formula  symmetry  system  theory  remark  result
hydroxyl-covered monoclinic HfO$_{2}$($\bar{1}$11) with OH densities of 2.3 nm⁻² (terminal) and 2.3 nm⁻² (bridging)  -  C atom (in C3H9HfNO; bonded to 3 H and N) of the adsorbed product of the step (O)2Hf(NEtMe)2* + H2O → (O)2Hf(NEtMe)(OH)* + HNEtMe (earlier: Hf(NEtMe)4 binds at O-H and loses NEtMe as HNEtMe, then the grafted group loses NEtMe as HNEtMe to another O-H), adsorbed at a surface density of 0.76 × 10¹⁴ per cm²  HSE06 ΔSCF on r2SCAN+rVV10 geometries  not checked against measurements; the product may have lower forms  C 1s binding-energy shift relative to gas-phase Hf(NEtMe)4 (C bonded to 3 H and N), averaged over 4 atoms of this kind -0.17 eV
amorphous SiO2 with 1.4 free OH per nm²  -  reaction Si(tfac)3* + Htfac(g) → Si(tfac)4* + H* (on O) (tfac = trifluoroacetylacetonate) at a top Si atom (originally bonded to 4 O), 1.45 nm² cell  RPBE//r2SCAN+rVV10  not checked against measurements; a state may be metastable; another Si also takes a fifth neighbour, which the equation doesn't show; crowded by its periodic images; one patch of a glass that a learned potential made; the site is in a strained three-membered ring; the surface is metastable, as it has a lower form  ligand-uptake reaction energy 0.06 eV
bare Cu(111) surface  -  surface Cu atom (bonded to 9 Cu, and to W of the adsorbate; 0.3 Å below the adsorbate-free surface's top heavy atom) beside the adsorbed product of the step WCl5 → WCl4* + Cl*, adsorbed at a surface density of 1.14 × 10¹⁴ per cm²  r2SCAN on r2SCAN+rVV10 geometries  may be in another magnetic state; the product may have lower forms  Bader effective charge of copper in the ground state -0.24 e; Cu Bader charge (core-hole state, incl. hole charge) 0.23 e
isolated Mn adatom at the B-type step (triangular microfacet) on Ag(111)  -  -  DFT-PBEsol  -  relative energy of the lower-edge step site (terrace = 0) -0.676 eV
beta-gallium sesquioxide  C2/m, #12  Ge–Ca defect pair (Ge$_{Ga}$–Ca$_{Ga}$), charge +1, spin 1/2, on the Ga site with 4 O at a mean 1.84 Å and the Ga site with 6 O at a mean 2.00 Å, about C1 symmetry, nucleus: Ga with 6 O at 1.94 to 2.09 Å, 4.4 Å from the atom with the most spin  DD-PBE0 on HSE06 geometries  the isotropic part lacks core polarization  gallium-69 contact hyperfine constant -7.34 MHz; dipolar hyperfine coupling T(⁶⁹Ga) (A∥ = A$_{iso}$ + 2T) 0.67 MHz
amorphous indium gallium zinc oxide with an atomic ratio of In:Ga:Zn = 3:2:1  -  In atom (bonded to 6 O at 2.11 to 2.23 Å), melt-quench model no. 5, without defects  HSE06 on r2SCAN geometries  such values missed their lab check, which had only other elements; a learned potential made the glass; the sign means little, as η is near 1  ¹¹⁵In quadrupolar coupling constant C_Q -58 MHz
Ga vacancy near the interface of Al$_{2}$O$_{3}$ on In$_{0.5}$Ga$_{0.5}$As(001) with As surface termination  -  site 8.3 Å inside In$_{0.5}$Ga$_{0.5}$As from interface 1, where the upper (001) face of In$_{0.5}$Ga$_{0.5}$As, terminated by As, meets Al$_{2}$O$_{3}$, with 4 As nearest neighbours  DFT (r2SCAN)  one site in one model; shallow levels aren't counted; the defect moves or rebonds away from this site  lowest-energy charge state over the entire In$_{0.5}$Ga$_{0.5}$As bandgap 1 e
gas-phase reaction WCl$_{5}$F + HF → WCl$_{4}$F$_{2}$ + HCl  -  -  CCSD(T)//ωB97X-D3(BJ)  the same calculation in ωB97M-V missed its lab check on transition metals' reaction enthalpies  298 K reaction enthalpy -28.1 kJ mol⁻¹
the aqueous cleavage of the Ge-Si bond of Ge(SiH3)(OH)2-SiH3 (a cluster model of SiGe) by HF  -  2 further explicit waters, etchant at 1 mol/L, direct path with no adduct  r2SCAN-D4/SMD//B3LYP-D4  this method missed its lab check; the change with temperature is unreliable; ωB97M-V's barriers for Ge and SiGe are far above those from measured etch rates  log10 of the pseudo-first-order Eyring rate constant per bond in s⁻¹ at 80 °C and 1 mol/L etchant -10.5
hydroxylated α-Al$_{2}$O$_{3}$(0001) slab carrying 15.3 bridging OH groups per square nanometre  -  reaction O-H* + YCp3 → O-Y(C5H5)2* + CpH (first ligand exchange), 1.37 nm² supercell  r2SCAN+rVV10  -  pre-reaction HOMO level of the slab relative to E$_{vac}$ -5.57 eV; vacuum-referenced LUMO level of the slab prior to the reaction -0.60 eV; energy of the slab's highest occupied state with respect to vacuum after reaction and desorption of any gaseous byproduct -5.08 eV; vacuum-aligned lowest empty level of the slab after reaction and purge of any gaseous product -1.83 eV
clean (10$\bar{1}$0) surface of AlN  -  reaction H2 → H* + H* (dissociative adsorption), 0.93 nm² surface cell  HSE06-D3(BJ)//r2SCAN+rVV10  not checked against measurements  binding energy before reaction (negative if bound) -0.32 eV; reaction energy relative to the separated reactants -1.46 eV; ΔE$_{rxn}$ from the separated reactants to the product, at the most favourable site found -1.81 eV
TiN(001)/a-Al$_{2}$O$_{3}$/TiN(001) stack  -  O atom (bonded to 3 Al at 1.77 to 1.88 Å; 2.4 Å from the defect's centre; 3.7 Å into the amorphous Al2O3 from the electrode's outer plane) at an O vacancy (2.2 Å into the amorphous Al2O3 from the electrode's outer plane) in a stack  LAK ΔSCF on r2SCAN geometries  atoms' shifts narrowly missed their lab check; one small model of the interface; the stack has a lower, rebuilt form; the oxide's binding energies are probably too high  Fermi-level-referenced O 1s binding energy (calibrated with one measured line) 532.77 eV
Si(100)-(2×1):Cl with Cl–Si–Si–Cl dimers  -  F atom (in F2S, which has no bond to the surface; bonded to S; one of 2 alike) of reacted SF4 (split into F2S (with no bond to the surface) and 2 × F (on Si)), adsorbed at a surface density of 0.85 × 10¹⁴ per cm²  r2SCAN ΔSCF on r2SCAN+rVV10 geometries  not checked against measurements; other products may be lower  initial-state part of the F 1s BE shift, referenced to F bonded to S in gaseous SF$_{4}$, mean over 4 such atoms -0.23 eV
HfZrO4  Pc  C on O's site next to C on O's site, polar orthorhombic phase, Hf and Zr in alternate (001) planes, charge -1, spin 1/2, on the O site with 2 Hf and 2 Zr at a mean 2.19 Å and the O site with 2 Hf and 2 Zr at a mean 2.19 Å, about C1 symmetry, nucleus: C with 1 C at 1.46 Å, 2 Zr at 2.19 to 2.21 Å and 2 Hf at 2.33 to 2.56 Å, part of the defect and with the most spin  DD-PBE0 on HSE06 geometries  this charge is never the stable one  ¹³C isotropic hyperfine parameter a$_{iso}$ 24.6 MHz; ¹³C anisotropic hyperfine parameter b (A∥ = a + 2b) 35.8 MHz; Voronoi atomic spin population ρ 0.395 electrons
CO on Ti$_{5}$Si$_{3}$(0001) with mixed Si/Ti termination  -  surface cell area 1.44 nm²  r2SCAN+rVV10//rev-vdW-DF2  not checked against measurements; run without spin, with rev-vdW-DF2's change with spin added  mean adsorption energy (per adsorbate, negative for favorable adsorption) at a surface density of 2.8 nm⁻² -2.30 eV; mean adsorption energy (per adsorbate, negative for favorable adsorption) at a surface density of 4.2 nm⁻² -1.91 eV
bare TiN (100) substrate  -  surface Ti atom (bonded to 5 N, and to O of the adsorbate; level with the adsorbate-free surface's top heavy atom; one of 3 alike) beside the adsorbed product of the step Ti(OiPr)4 → Ti(OiPr)3* + OiPr*, adsorbed at a surface density of 0.86 × 10¹⁴ per cm²  RPBE ΔSCF on r2SCAN+rVV10 geometries  its lab check passed, but had no case like this; not fully relaxed in its magnetic state; the product may have lower forms  Ti 2p3/2 core-level shift with respect to the substrate line 0.20 eV
hydroxylated wurtzite ZnO(0001), with 5.6 bridging OH per nm²  -  surface Zn atom (bonded to 3 O, and to O of the adsorbate; 1.2 Å below the adsorbate-free surface's top heavy atom) beside the adsorbed product of the step O-SnCl3* + H2O → O-SnCl2(OH)* + HCl (earlier: SnCl4 binds at O-H and loses Cl as HCl), coverage 0.92 per nm²  r2SCAN ΔSCF on r2SCAN+rVV10 geometries  its lab check passed, but had no case like this; the slab has an unscreened polarization field; the product may have lower forms  Zn 2p3/2 final-state shift vs. the substrate line 0.20 eV
Ge(100)-(2×1), with one H on each dimer atom, after replacing 0.8 H per nm² by F  -  reaction H(surface) + HF(g) → F(surface) + H2(g), 1.28 nm² cell  (RPA+rSE)@PBEsol//r2SCAN+rVV10  r2SCAN+rVV10 missed its lab check on metals  average reaction energy from zero to this coverage -0.59 eV
ScAl  Pm$\bar{3}$m, #221  neutral vacant Al site, chemical potentials bounded by the elemental phases or spontaneous vacancy formation, competing compounds not considered  RPBE on r2SCAN geometries  not checked against measurements  E$_{f}$ (Sc-rich) 0.38 eV; E$_{f}$ (Al-rich) 1.24 eV
ligand-exchange pathway from WOCl$_{4}$ + Ga(CH$_{3}$)$_{3}$ to WO(CH$_{3}$)Cl$_{3}$ + Ga(CH$_{3}$)$_{2}$Cl in the gas phase  -  -  ωB97M-V//ωB97X-D3(BJ)  not checked against measurements  298 K reaction enthalpy -53.7 kJ mol⁻¹; Gibbs free energy of reaction at 100 °C and 1 bar -58.1 kJ mol⁻¹; Gibbs free energy of reaction at 200 °C and 1 bar -59.7 kJ mol⁻¹; Gibbs free energy of reaction at 300 °C and 1 bar -61.3 kJ mol⁻¹; Gibbs free energy of reaction at 400 °C and 1 bar -62.9 kJ mol⁻¹
amorphous indium gallium zinc oxide with an atomic ratio of In:Ga:Zn = 1:1:2  -  Zn atom (bonded to 4 O and 1 H; to 4 O without the defect; 1.75 Å from the defect) at an O vacancy with one H 4.8 Å away (charge -1; as H on metal; the missing O was bonded to 1 In and 2 Zn; the metals nearest to the vacant site are In at 1.4 Å, Zn at 2.0 Å, Zn at 2.5 Å, Zn at 3.1 Å and Zn at 3.3 Å)  DFT (r2SCAN)  such values missed their lab check; a learned potential made the glass; metals trap two of the electrons, and in HSE06 such forms are almost never as stable as charge +1  nuclear quadrupole coupling constant C_Q of ⁶⁷Zn -15.7 MHz; EFG asymmetry parameter η 0.66
bond-breaking attack by aqueous F⁻ on the Si–O bond of the Al-silicate model cluster SiF$_{3}$–OAl(OH)$_{2}$(H$_{2}$O)  -  3 additional explicit water molecules, 1 M etchant, associative mechanism  ωB97M-V/SMD//B3LYP-D4  this method missed its lab check; includes the metal's uptake of water; the metal may hold too few waters; forms with a further bridge, which can be much lower, were left out  electronic energy ΔE of the third reaction intermediate (adduct) measured from the separated reactants -118.6 kJ mol⁻¹; electronic energy of the fourth saddle point (hydrogen transfer) measured from the separated-reactant limit -108.8 kJ mol⁻¹; IM4 adduct electronic energy relative to the sum of the isolated reactant energies -113.9 kJ mol⁻¹; electronic energy of the 5th TS (Si-O bond breaks) minus the sum of the electronic energies of the isolated reactants -84.9 kJ mol⁻¹; electronic energy of the post-reaction complex with respect to the separated reactants -101.9 kJ mol⁻¹
rutile germanium(IV) oxide  P4$_{2}$/mnm, #136  Pt on the Ge site, charge +1, spin 1/2, about D2h symmetry, nucleus: Ge with 6 O at 1.85 to 1.92 Å, 2.94 Å from the atom with the most spin, mean of 2 alike  DD-PBE0 on HSE06 geometries  the sign means little, as η is near 1  germanium-73 quadrupole coupling constant (QCC) 20.7 MHz
NiSi  Pnma  added P atom, having taken the site of one Si, which it pushed off  LAK + defect scattering theory  not checked against measurements; less reliable, as a host atom has left its site; another form has nearly the same energy  isotropic average of the dilute-limit defect resistivity per at.% 33.4 μΩ cm per at.%